{"formula": "H_i in a-In-Al-Zn-O (In:Al:Zn = 3:1:2)", "case": "structure 5, 154 atoms per cell, EF = EC, μ = ½E(H₂)", "xc": "r2SCAN meta-GGA", "remark": "a learned potential made the glass; the activation energy is too high, to judge by measurements on In-Ga-Zn oxides", "sum of the lowest formation energy and the long-range migration barrier, charge +1 [eV]": 0.08}
{"formula": "H_i in a-In-Sn-Zn-O (In:Sn:Zn = 1:1:1)", "case": "structure 1, 150 atoms per cell, EF = EC, μ = ½E(H₂)", "xc": "r2SCAN meta-GGA", "remark": "a learned potential made the glass; the activation energy is too high, to judge by measurements on In-Ga-Zn oxides", "sum of the lowest formation energy and the long-range migration barrier, charge +1 [eV]": -0.16}
{"formula": "H_i in a-In-Ga-Zn-O (In:Ga:Zn = 1:4:1)", "case": "structure 8, 174 atoms per cell, EF = EC, μ = ½E(H₂)", "xc": "HSE06 hybrid DFT", "remark": "a learned potential made the glass; the activation energy is too high, to judge by measurements", "sum of the lowest formation energy and the long-range migration barrier, charge +1 [eV]": 0.79}
{"formula": "H_i in a-In-Ga-Mg-O (In:Ga:Mg = 1:1:1)", "case": "structure 5, 154 atoms per cell, EF = EC, μ = ½E(H₂)", "xc": "HSE06 (relaxed in HSE06)", "remark": "a learned potential made the glass; the activation energy is too high, to judge by measurements on In-Ga-Zn oxides", "sum of the lowest formation energy and the long-range migration barrier, charge +1 [eV]": 0.83}